ordered MgIn1.5Ga0.5O4 (space group R-3m) was studied in PBEsol (remark: doubtful: it includes the strain energy of another functional's geometry), where its formation energy referenced to the Fd-3m phases of MgGa2O4 and MgIn2O4 equals 23.27 meV atom⁻¹.